Calculated properties

Compound & Space group & System & Functional & Computed energy gap [eV] \\
\hline
Pt6TiSi2 & P-6 & -3% biaxial strain in the (0001) plane & rSCAN & 0.00 \\
La3Ge2N3O4 & No. 71 & - & HSE03 & 1.15 \\
SrPbZr2O6 & Pmm2 & +1% uniaxial strain along [010] & DFT-LDA & 3.23 \\
BiAlO3 & No. 160 & [11-20] axis strained uniaxially by +1.5% & HSE & 3.71 \\